Calculated properties

YSc4GaN6 (Cm), (100)-plane biaxial strain: +1%, cell clamped out of plane; DFT (PBEsol); hole mass (harmonic mean over directions): 0.375 m_e; energy relative to the unstrained cell: 3.211 meV/atom; mean in-plane stress, positive in tension: 4.616 GPa